DFT results

WZr₂Hf₂C₅ (space group No. 194); r2SCAN meta-GGA; magnetic moment 0.00 μB per atom
Zn₁₈ScLa₁₇Si₁₈ (space group No. 189); DFT (PBEsol); formation energy -0.64 eV per atom
AlAu (space group No. 19); r2SCAN meta-GGA; volume 17.3 Å³ per atom
KTa4W8N16 (space group P-3m1); r2SCAN meta-GGA; volume 12.8 Å³ per atom
In₃₁EuAs₃₁S (space group No. 160); r²SCAN+rVV10; volume 28.3 Å³ per atom
AlGa₁₁O₁₈ (space group No. 143); r²SCAN+rVV10; magnetic moment 0.00 μB per atom
1T-VS₂; r²SCAN+rVV10; shear modulus 32 GPa; Young's modulus 76 GPa
ScYLa₂O₆ (space group No. 14); r2SCAN meta-GGA; computed band gap 4.47 eV